- Co<sub>4</sub>Pt (Imma, No. 74): r²SCAN magnetization M 1.60 μ_B/atom
- monoclinic UTl2Na3S6 (C2/m): r²SCAN magnetization M 0.08 μ_B/atom